1. Hf<sub>4</sub>O (space group Pm-3m, #221): DFT-HSE06 density of states within about 0.2 eV of the Fermi level 0.473 states/eV per atom, shear modulus (Hill average) 93.59 GPa, Young's modulus (Hill average) 231.1 GPa, elastic constant C11 231.6 GPa, elastic constant C12 102.1 GPa, elastic constant C44 119.8 GPa
2. Al<sub>3</sub>As<sub>6</sub>Ga<sub>4</sub>P (space group R3m, #160): GFN1-xTB (tight binding) volume 22.8 Å³/atom
3. Al<sub>3</sub>GaO<sub>12</sub>Sc<sub>4</sub> (space group P-1, #2): DFT-r2SCAN lowest optical phonon at the zone centre (negative if imaginary) 136.1 cm⁻¹
4. AsAuGe (space group R3m, #160), same cell size and shape as AuSiAs: GW (G0W0 from r2SCAN) theoretical smallest direct gap 1.987 eV
5. F<sub>6</sub>InNaSn (space group P312, #149): DFT (LDA) volume 16.4 Å³/atom
6. MgCdTe2 (space group Cm): DFT-r2SCAN mean electronic relative permittivity 6.039, long-wavelength refractive index (mean over directions) 2.458
7. 2H-CuO<sub>2</sub>Y (space group P6<sub>3</sub>/mmc, #194), (10-10)-plane biaxial strain: +1.6%, cell clamped out of plane: LAK theoretical band gap 2.97 eV; vs experiment: unstrained CuO2Y (phase not stated): optical gap 3.5 eV
8. Ca<sub>2</sub>F<sub>2</sub>Fe<sub>2</sub>OS<sub>2</sub> (space group I4/mmm, #139): optB88-vdW density of states within about 0.2 eV of the Fermi level 0.538 states/eV per atom, spin polarisation near the Fermi level -30.05 %, largest spin moment on one atom 3.186 μB
9. MgScZr<sub>2</sub> (space group P4mm, #99): AM05 volume 22.5 Å³/atom
10. FeCo4Al3 (space group P4/mmm): HSE12s (remark: doubtful) volume 13.1 Å³/atom
11. AlCu<sub>3</sub>Ni<sub>2</sub>O<sub>6</sub> (space group C2/m, #12): DFT-HSE06 (remark: doubtful: this method may have relaxed the cell to another structure than the given one) theoretical band gap 0.71 eV
12. C<sub>2</sub>O<sub>4</sub>RbS<sub>2</sub>Sc (space group P-1, #2): DFT-PBEsol transverse speed of sound in a polycrystal 2.266 km/s, elastic Debye temperature 287.3 K